Simulation summary

Within PBEsol, harmonic, Ru2ZnSi (#225) (element: Zn) is found to have a PBEsol frequency of the lowest zone-center optical mode (imaginary given as negative) of 171 cm⁻¹, a PBEsol maximum zone-center phonon frequency without the nonanalytic term of 292 cm⁻¹, a min ωph(q) over cell-doubling q (PBEsol, < 0 if imaginary) of 105 cm⁻¹, a largest imaginary phonon frequency from PBEsol (shown as negative, 0 if none) of 0 cm⁻¹, a maximum lattice vibrational frequency at the PBEsol level of 308 cm⁻¹ and an average phonon wavenumber in GGA-PBEsol of 204 cm⁻¹.

Within PBEsol, harmonic, CsK2BiF6 (#47) is found to have a PBEsol frequency of the lowest zone-center optical mode (imaginary given as negative) of 41 cm⁻¹, a PBEsol maximum zone-center phonon frequency without the nonanalytic term of 366 cm⁻¹, a min ωph(q) over cell-doubling q (PBEsol, < 0 if imaginary) of 21 cm⁻¹, a largest imaginary phonon frequency from PBEsol (shown as negative, 0 if none) of 0 cm⁻¹, a maximum lattice vibrational frequency at the PBEsol level of 399 cm⁻¹ and an average phonon wavenumber in GGA-PBEsol of 169 cm⁻¹.

Within PBEsol, harmonic, Sm2B3C2 (#65) is found to have a PBEsol frequency of the lowest zone-center optical mode (imaginary given as negative) of 90 cm⁻¹, a PBEsol maximum zone-center phonon frequency without the nonanalytic term of 1560 cm⁻¹, a min ωph(q) over cell-doubling q (PBEsol, < 0 if imaginary) of 12 cm⁻¹, a largest imaginary phonon frequency from PBEsol (shown as negative, 0 if none) of 0 cm⁻¹, a maximum lattice vibrational frequency at the PBEsol level of 1560 cm⁻¹ and an average phonon wavenumber in GGA-PBEsol of 461 cm⁻¹.

Au2Be2Si (#139) (element: Au) was studied in PBEsol, harmonic, where its PBEsol frequency of the lowest zone-center optical mode (imaginary given as negative) equals 74 cm⁻¹, its PBEsol maximum zone-center phonon frequency without the nonanalytic term equals 510 cm⁻¹, its min ωph(q) over cell-doubling q (PBEsol, < 0 if imaginary) equals -59 cm⁻¹, its largest imaginary phonon frequency from PBEsol (shown as negative, 0 if none) equals -67 cm⁻¹ and its maximum lattice vibrational frequency at the PBEsol level equals 566 cm⁻¹.

Within PBEsol, harmonic, LuAlCO (P3m1) (element: Al) is found to have a PBEsol frequency of the lowest zone-center optical mode (imaginary given as negative) of 189 cm⁻¹, a PBEsol maximum zone-center phonon frequency without the nonanalytic term of 660 cm⁻¹, a min ωph(q) over cell-doubling q (PBEsol, < 0 if imaginary) of 69 cm⁻¹, a largest imaginary phonon frequency from PBEsol (shown as negative, 0 if none) of 0 cm⁻¹, a maximum lattice vibrational frequency at the PBEsol level of 786 cm⁻¹ and an average phonon wavenumber in GGA-PBEsol of 371 cm⁻¹.

Within PBEsol, harmonic, TaVO5 (#63) is found to have a PBEsol frequency of the lowest zone-center optical mode (imaginary given as negative) of 44 cm⁻¹, a PBEsol maximum zone-center phonon frequency without the nonanalytic term of 1044 cm⁻¹, a min ωph(q) over cell-doubling q (PBEsol, < 0 if imaginary) of 33 cm⁻¹, a largest imaginary phonon frequency from PBEsol (shown as negative, 0 if none) of 0 cm⁻¹, a maximum lattice vibrational frequency at the PBEsol level of 1052 cm⁻¹ and an average phonon wavenumber in GGA-PBEsol of 382 cm⁻¹.

Within PBEsol, harmonic, L21 LaAu2In (at: X) is found to have a PBEsol frequency of the lowest zone-center optical mode (imaginary given as negative) of 60 cm⁻¹, a PBEsol maximum zone-center phonon frequency without the nonanalytic term of 124 cm⁻¹, a min ωph(q) over cell-doubling q (PBEsol, < 0 if imaginary) of -15 cm⁻¹, a largest imaginary phonon frequency from PBEsol (shown as negative, 0 if none) of -15 cm⁻¹, a maximum lattice vibrational frequency at the PBEsol level of 135 cm⁻¹ and a frequency ω_min of the softest vibrational mode at q = X computed with the PBEsol functional (< 0 if imaginary) of -15 cm⁻¹.

Within PBEsol, harmonic, CaB2O4 (#5) is found to have a PBEsol frequency of the lowest zone-center optical mode (imaginary given as negative) of 138 cm⁻¹, a PBEsol maximum zone-center phonon frequency without the nonanalytic term of 1471 cm⁻¹, a min ωph(q) over cell-doubling q (PBEsol, < 0 if imaginary) of 72 cm⁻¹, a maximum lattice vibrational frequency at the PBEsol level of 1575 cm⁻¹, an average phonon wavenumber in GGA-PBEsol of 576 cm⁻¹ and a ratio of upper to lower edge frequency of the lowest phonon band gap (PBEsol, 1 if no gap) of 1.1.